{"formula": "Cu3Mg", "sg": "No. 194", "xc": "r²SCAN", "intraband plasma frequency [eV]": 7.45, "Fermi velocity vF (rms) [×10⁵ m/s]": 10.2, "bulk resistivity × electron mean free path [×10⁻¹⁶ Ω m²]": 9.45, "lowest plasma frequency ωp [eV]": 6.92, "maximum Drude plasma frequency [eV]": 8.40, "resistivity–mean free path product along the best axis [×10⁻¹⁶ Ω m²]": 7.63}
{"formula": "Pt2IrSc4", "sg": "No. 166", "xc": "r²SCAN", "intraband plasma frequency [eV]": 3.71, "Fermi velocity vF (rms) [×10⁵ m/s]": 5.29, "bulk resistivity × electron mean free path [×10⁻¹⁶ Ω m²]": 19.3, "lowest plasma frequency ωp [eV]": 3.54, "maximum Drude plasma frequency [eV]": 3.79, "resistivity–mean free path product along the best axis [×10⁻¹⁶ Ω m²]": 18.3}